Within r2SCAN+U+rVV10, orthorhombic Ga2MnCl4 [Pbam] is found to have an a-axis hole effective mass of 0.62 m₀, a hole effective mass along [001] of 1.2 m₀ and a hole mass along the b-axis of 12 m₀.

trigonal NbNaCsCl6 [P-31c] was studied in r2SCAN+rVV10, where its effective mass of holes in the a–b plane equals 6.9 m₀ and its hole effective mass along [001] equals 28 m₀.

Within r2SCAN, triclinic RbYSeO3Cl2 [P-1] is found to have a hole effective mass at 10° from the c axis of 5.9 m₀, a valence-band hole effective mass at an angle of 6° to the reciprocal axis a* of 7.6 m₀ and a hole effective mass at 2° from the b axis of 12 m₀.

monoclinic FePbF5 [C2/c] was studied in r2SCAN+U, where its valence-band hole effective mass at an angle of 13° to the reciprocal axis a* equals 0.87 m₀, its hole mass along the b-axis equals 1.6 m₀ and its hole effective mass at 13° from the c axis equals 3.9 m₀.

Within r2SCAN, orthorhombic Ga4LaNaS8 [Fddd] is found to have a hole effective mass along [001] of 0.89 m₀, an a-axis hole effective mass of 2.0 m₀ and a hole mass along the b-axis of 2.4 m₀.

tetragonal Au2PbS4 [I41/a] was studied in r2SCAN, where its effective mass of holes in the a–b plane equals 1.0 m₀ and its hole effective mass along [001] equals 3.3 m₀.

rhombohedral Hg3LiCs2F12 [R-3] was studied in r2SCAN, where its effective mass of holes in the a–b plane equals 25 m₀.

Within r2SCAN, orthorhombic CsTcO4NCl [P212121] is found to have a hole mass along the b-axis of 33 m₀, a hole effective mass along [001] of 40 m₀ and an a-axis hole effective mass of 42 m₀.